Computed values

Q: What does r2SCAN+rVV10 give for the Mo(C₆H₆)₂/amorphous SiO₂ adsorption system, dried surface with strained, exposed silicon and 1.4 free OH per nm² (coverage 0.69 per nm², intact) (remark: one small patch, and a learned potential made the glass; the surface is metastable, as it has a lower form)?
A: The Bader net charge on the adsorbed molecule or its fragments is 0.58 e and the adsorbate-induced shift of the vacuum level is -1.57 eV.

Q: What does PBEsol (partly with r2SCAN force constants) + T-matrix and Boltzmann transport give for Nb at the Zn position in rhombohedral ZnInGaO₄ (IGZO) (#160) (ordered model, charge +3, no free-carrier scattering, 1e20 defects/cm³) (remark: the same calculation in r2SCAN missed its lab check on dopants that give free carriers; the defect's scattering is probably a little low; the real, disordered material conducts heat much less well)?
A: The phonon thermal conductivity normal to the c-axis at 300 K is 18.7 W/m·K and the phonon thermal conductivity parallel to the c-axis at T = 300 K is 13.8 W/m·K.